Calculated properties

We ran r²SCAN+rVV10 on a C atom (in a molecule with no bond to the surface; bonded to H and 2 C; one of 5 alike) of intact adsorbed benzaldehyde on α-cristobalite SiO2(101) surface with 2.4 OSi(CH3)3 and 2.4 OH groups per nm² (areal coverage of 0.61 per square nanometer) (remark: one of several forms of this termination; at best metastable, as a reacted form is lower) and found that its bond length C-H is 1.08 Å, its shortest bond length C-C is 1.38 Å, its longest bond length C-C is 1.40 Å and its height above the adsorbate-free surface's top heavy atom is 2.3 Å.